First-principles data

Within PBE, Sr2RuPbO6 (space group P4/mmm) (remark: doubtful) is found to have a net magnetization of 0.3 μB/atom.
Within PBE+U, Gd2Pt2Ge (space group Fdd2) is found to have a net magnetization of 3.0 μB/atom.
Within r2SCAN, CdCr4O9 (space group P4/n) is found to have a net magnetization of 0.6 μB/atom.
Within HSE06, GaCrO3 (space group R3c) is found to have a net magnetization of 0.6 μB/atom.
BaSb2Fe2O7 (space group R32) was studied in PBE+U, where its net magnetization equals 0.0 μB/atom.
Fe4Ni (space group I4/mmm) was studied in r2SCAN+rVV10, where its net magnetization equals 2.3 μB/atom. In experiments on Fe0.8Ni0.2 (alloy), the saturation moment per atom is 2.22 μB.
Within PBEsol, CaFeH3 (space group Pm-3m) is found to have a net magnetization of 0.2 μB/atom.
Within PBEsol, Mn3Ni3SbP2 (space group P-6) (fixed Mn3Ni3AsP2 cell) is found to have a net magnetization of 0.7 μB/atom.